GGA-PBE predicts that SnSi7 [R3m, #160] (fixed GeSi7 cell) has a density of states within about 0.2 eV of the Fermi level of 0.067 states/eV per atom.